## Fe3Co2Ga3 in R3m
DFT (r2SCAN) results
r²SCAN work of adhesion Wad with MgO(001): 0.48 J m-2
Wad/W_coh on MgO(001) (r2SCAN): 0.15